Calculated properties

Pd2ScZn3 [#99]
functional: mBEEF
remark: doubtful: it includes the strain energy of another functional's geometry
formation energy: -0.5 eV per atom

SnTa2 [#139]
functional: PBEsol
formation energy: -0.1 eV per atom

Co4Ge4HfZr [#65]
functional: PET-OMat-S (machine-learned potential)
formation energy: -0.4 eV per atom

Al4InP5 [#82]
functional: TPSS
remark: doubtful: it includes the strain energy of another functional's geometry
formation energy: -0.6 eV per atom

Al4RhNi [I422]
functional: optB86b-vdW
formation energy: -0.6 eV per atom

NiInGe [F-43m]
functional: LAK
formation energy: -0.1 eV per atom

K2AuCuSe2 [C2/m]
functional: PBEsol
formation energy: -0.7 eV per atom

Cu2Se3Si [#36]
functional: LDA
remark: doubtful: it includes the strain energy of another functional's geometry
formation energy: -0.2 eV per atom

AuPdSn [#44]
functional: r2SCAN
formation energy: -0.2 eV per atom

Al7InN5P3 [#6]
functional: HSE06
formation energy: -0.7 eV per atom

Al8CoNi3 [#221]
functional: PBEsol
formation energy: -0.4 eV per atom

Be3Cd2STe4 [#160]
functional: optPBE-vdW
formation energy: -0.4 eV per atom